crystal & space group & case & functional & remark & result \\
\hline
CoAl & Pm-3m & with the lattice vectors of RuAl & PBEsol & - & electronic density of states near the Fermi level (within about 0.2 eV) 0.584 states/eV per atom; average v$_F$ 2.716 10⁵ m/s; max. atomic spin moment m$_s$ 0.000 Bohr magnetons \\
rock-salt TaN & - & - & PBEsol & - & electronic density of states near the Fermi level (within about 0.2 eV) 0.402 states/eV per atom \\
GaAlNSb & R3m & - & LDA & doubtful & electronic density of states near the Fermi level (within about 0.2 eV) 0.243 states/eV per atom; average v$_F$ 9.223 10⁵ m/s \\
LiPt$_4$Au$_2$Cd & Pmmm & (001) plane strained biaxially by -1.2% & PBE & - & electronic density of states near the Fermi level (within about 0.2 eV) 0.486 states/eV per atom; energy relative to the unstrained structure 3.060 meV atom⁻¹; average in-plane stress (σ$_{xx}$ + σ$_{yy}$)/2 (tensile > 0) -2.364 GPa \\